Computed values

[PBEsol+SOC] rhombohedral GdNdO2 (R-3m): DOS within ~0.2 eV of EF = 1.659 states/eV per atom, largest on-site spin moment = 6.692 Bohr magnetons, magnitude of the largest atomic orbital magnetic moment = 2.133 Bohr magnetons
[r²SCAN+SOC] Ti3TaTl2C2 (P3m1), at 4.5 GPa: DOS within ~0.2 eV of EF = 0.323 states/eV per atom
[OFR2] quaternary Heusler MnFeCoGa (F-43m), +0.75% isotropic strain within the (001) plane (remark: doubtful): DOS within ~0.2 eV of EF = 0.687 states/eV per atom, mean Fermi speed = 1.211 10⁵ m/s, spin polarization ratio near the Fermi energy = 87.90 %, largest on-site spin moment = 2.837 Bohr magnetons
[v2-sregTM] Si7C (Pm): DOS within ~0.2 eV of EF = 0.066 states/eV per atom
[SCAN] hexagonal La3PtGa5 (P-62m): DOS within ~0.2 eV of EF = 0.417 states/eV per atom
[PBEsol] CuInSn2O6 (R3), -4.5% uniaxial strain along [0001]: DOS within ~0.2 eV of EF = 0.726 states/eV per atom, strain energy = 8.797 meV per atom, uniaxial stress (+ tensile, − compressive) = -4.688 GPa
[r²SCAN] monoclinic Ag2BiGaSe4 (C2/m): DOS within ~0.2 eV of EF = 0.133 states/eV per atom
[PBEsol] cubic Nb6WSi (Pm-3): DOS within ~0.2 eV of EF = 0.695 states/eV per atom, Hill shear modulus = 82.77 GPa, Young's modulus E in the Hill approximation = 218.8 GPa, stiffness matrix element C11 = 345.1 GPa, stiffness matrix element C12 = 134.2 GPa, stiffness matrix element C44 = 70.35 GPa
[LDA] tetragonal BaCrS2 (P4/nmm): DOS within ~0.2 eV of EF = 0.327 states/eV per atom, spin polarization ratio near the Fermi energy = -4.20 %, largest on-site spin moment = 2.861 Bohr magnetons
[HSE06] CuCo5 (Cmmm), +0.75% biaxial strain in the (100) plane (remark: doubtful: the cells may be in different spin or electronic states, so their differences needn't come from the stated change): DOS within ~0.2 eV of EF = 0.329 states/eV per atom, spin polarization ratio near the Fermi energy = -40.36 %, largest on-site spin moment = 2.087 Bohr magnetons
[r²SCAN] monoclinic Hf2PtGe (P2_1/m), +0.5% isotropic strain within the (001) plane: DOS within ~0.2 eV of EF = 0.557 states/eV per atom, strain energy = 0.738 meV per atom, average in-plane stress (tensile positive) = 1.168 GPa
[PBEsol] CuNiSn8 (C222) (remark: doubtful): DOS within ~0.2 eV of EF = 0.390 states/eV per atom
[HSE06] tetragonal Sr5Ag (P4/mmm): DOS within ~0.2 eV of EF = 0.926 states/eV per atom
[r²SCAN] orthorhombic Ti5Cr (Cmmm): DOS within ~0.2 eV of EF = 1.119 states/eV per atom
[SOGGA] monoclinic Hf6C3N (C2): DOS within ~0.2 eV of EF = 0.407 states/eV per atom
[LDA] orthorhombic Sc4Ir3Pd (Cmmm): DOS within ~0.2 eV of EF = 0.374 states/eV per atom
[HSE06] cubic Ta2MoOs (Fm-3m), +3% isotropic strain within the (111) plane: DOS within ~0.2 eV of EF = 0.129 states/eV per atom
[rMGGAC] 2H-NbS2 (P6_3/mmc), uniaxially strained by +1% along [11-20]: DOS within ~0.2 eV of EF = 0.904 states/eV per atom
[HSE06] trigonal La2Al2Pb3Ge (P3m1): DOS within ~0.2 eV of EF = 0.422 states/eV per atom
[PBEsol] tetragonal CeSc2In3 (P4/mmm): DOS within ~0.2 eV of EF = 1.622 states/eV per atom, Hill shear modulus = 36.12 GPa, Young's modulus E in the Hill approximation = 92.14 GPa, stiffness matrix element C11 = 89.44 GPa, stiffness matrix element C12 = 43.79 GPa, stiffness matrix element C13 = 66.03 GPa
[PBEsol] tetragonal TaV5Rh2 (P-4m2), -1% isotropic strain within the (001) plane (remark: doubtful: the average over energy may be far from the value at the Fermi level itself, and can even change the other way): DOS within ~0.2 eV of EF = 0.816 states/eV per atom
[LDA] TaNi (Pnma): DOS within ~0.2 eV of EF = 0.828 states/eV per atom
[r²SCAN] tetragonal La2Bi (I4/mmm), cell parameters taken from La2Sb: DOS within ~0.2 eV of EF = 1.230 states/eV per atom
[r²SCAN] monoclinic CoPt3Pd4 (C2/m): DOS within ~0.2 eV of EF = 1.042 states/eV per atom, spin polarization ratio near the Fermi energy = -32.43 %, largest on-site spin moment = 2.306 Bohr magnetons